Calculated properties

1. BiMg4Sb3Sr2 (No. 38): Hartree-Fock ω_max(Γ) of the simulation cell 308.4 cm-1